{"compound": "TiWO5", "space_group": "Pm", "method": "PET-MAD-S 1.6 (machine-learned potential)", "lowest zone-centre optic mode frequency (negative when imaginary) [cm^-1]": -287.4}
{"compound": "ordered In0.75Ga0.25Se", "system": "isolated sheet", "method": "HSE06@PBE", "calculated electronic band gap [eV]": 2.44}
{"compound": "BePbSTe", "space_group": "R3m", "system": "+2.4% uniaxial strain along [11-20], other dimensions held", "method": "rev-vdW-DF2", "average nearest-neighbour interatomic distance [Å]": 2.380, "shortest Pb–neighbor distance in the first coordination shell [Å]": 2.826, "longest Pb–neighbour distance in the first coordination sphere [Å]": 2.826}
{"compound": "ordered ZnIn0.5Ga1.5O4", "space_group": "R-3m", "method": "DFT-PBEsol", "volume per atom [Å³ per atom]": 10.9}